Calculations on Pt7Al2Sn (space group I4/mmm) with r²SCAN yield a N(EF) including spin-orbit coupling of 0.35 per eV per atom. Calculations on tetragonal Mn2Pt9Cu (space group P4/mmm) with r²SCAN yield a N(EF) including spin-orbit coupling of 0.86 per eV per atom and a cohesive energy per atom with spin-orbit coupling (SOC) of 5.09 eV/atom. With r²SCAN, we obtain for tetragonal Sr2Ag7Sn (space group P-4m2) a N(EF) including spin-orbit coupling of 0.37 per eV per atom. Calculations on MnCu4Au (space group F-43m) with r²SCAN yield a N(EF) including spin-orbit coupling of 0.39 per eV per atom. Calculations on monoclinic Ba4GdPt3O12 (space group C2/m) with r²SCAN yield a N(EF) including spin-orbit coupling of 0.42 per eV per atom. With r²SCAN, we obtain for orthorhombic Fe2IrPt (space group Cmmm) a N(EF) including spin-orbit coupling of 0.49 per eV per atom and a cohesive energy per atom with spin-orbit coupling (SOC) of 5.43 eV/atom. With r2SCAN+rVV10, we obtain for cubic Cs2PaNpSe6 (space group Fm-3m) a N(EF) including spin-orbit coupling of 0.66 per eV per atom. With r²SCAN, we obtain for orthorhombic CuInZrTe2S (space group Cmcm) a N(EF) including spin-orbit coupling of 0.006 per eV per atom. Calculations on rhombohedral Li6Pt2Cu (space group R-3m) with r²SCAN yield a N(EF) including spin-orbit coupling of 0.26 per eV per atom and a cohesive energy per atom with spin-orbit coupling (SOC) of 3.00 eV/atom. Calculations on hexagonal LuIrSn (space group P-62m) with r²SCAN yield a N(EF) including spin-orbit coupling of 0.54 per eV per atom. Calculations on tetragonal Ti2FeIr2AgAl2 (space group P-4m2) with r²SCAN yield a N(EF) including spin-orbit coupling of 0.44 per eV per atom. With r²SCAN, we obtain for Y8NTe4S3 (space group R-3m) a N(EF) including spin-orbit coupling of 0.26 per eV per atom. With r²SCAN, we obtain for orthorhombic ordered Ta0.25Nb0.75C (space group Cmmm) a N(EF) including spin-orbit coupling of 0.33 per eV per atom and a cohesive energy per atom with spin-orbit coupling (SOC) of 7.78 eV/atom. With r²SCAN, we obtain for monoclinic LiTa4O8 (space group Cm) a N(EF) including spin-orbit coupling of 0.14 per eV per atom and a cohesive energy per atom with spin-orbit coupling (SOC) of 7.01 eV/atom. With r2SCAN+rVV10, we obtain for Pd3VTe4 (space group P-43m) a N(EF) including spin-orbit coupling of 0.69 per eV per atom. Calculations on tetragonal Pd2AuAl3 (space group P4/mmm) with r²SCAN yield a N(EF) including spin-orbit coupling of 0.25 per eV per atom. Calculations on tetragonal Ba5Zn2Sn (space group I4/mcm) with r²SCAN yield a N(EF) including spin-orbit coupling of 0.67 per eV per atom. Calculations on orthorhombic Pd6PtAu3 (space group Pbam) with r²SCAN yield a N(EF) including spin-orbit coupling of 1.14 per eV per atom. With r²SCAN, we obtain for Ba2Pt4InSn3 (space group P-4m2) a N(EF) including spin-orbit coupling of 0.58 per eV per atom. Calculations on tetragonal PtAuAl2 (space group P4mm) with r²SCAN yield a N(EF) including spin-orbit coupling of 0.27 per eV per atom. Calculations on hexagonal ScAuAl (space group P-62m) with r²SCAN yield a N(EF) including spin-orbit coupling of 0.40 per eV per atom. With r²SCAN, we obtain for hexagonal Y4C2BiSb (space group P-6m2) a N(EF) including spin-orbit coupling of 0.30 per eV per atom. With r²SCAN, we obtain for rhombohedral BaYMg2Au4 (space group R-3m) a N(EF) including spin-orbit coupling of 0.43 per eV per atom. Calculations on orthorhombic Sr2Pt5Ge3 (space group Ibam) with r²SCAN yield a N(EF) including spin-orbit coupling of 0.40 per eV per atom. Calculations on orthorhombic Mo3IrB3 (space group Cmcm) with r²SCAN yield a N(EF) including spin-orbit coupling of 0.51 per eV per atom. With r²SCAN, we obtain for rhombohedral Cs2Pt3PaO12 (space group R-3m) a N(EF) including spin-orbit coupling of 0.46 per eV per atom. Calculations on tetragonal V5Pd4Pt (space group P4/mmm) with r²SCAN yield a N(EF) including spin-orbit coupling of 1.00 per eV per atom. With r²SCAN, we obtain for tetragonal V3Ir2Pt (space group P4/mmm) a N(EF) including spin-orbit coupling of 0.90 per eV per atom and a cohesive energy per atom with spin-orbit coupling (SOC) of 5.89 eV/atom. Calculations on rhombohedral Ag2AuF (space group R3m) with r²SCAN yield a N(EF) including spin-orbit coupling of 0.16 per eV per atom. With r²SCAN, we obtain for Hf2ZrIrAu2Ga3 (space group Amm2) a N(EF) including spin-orbit coupling of 0.38 per eV per atom. With r²SCAN, we obtain for tetragonal FrKN4 (space group I41/amd) a N(EF) including spin-orbit coupling of 0.48 per eV per atom. Calculations on orthorhombic RhIrB (space group Fdd2) with r²SCAN yield a N(EF) including spin-orbit coupling of 0.94 per eV per atom and a cohesive energy per atom with spin-orbit coupling (SOC) of 6.19 eV/atom.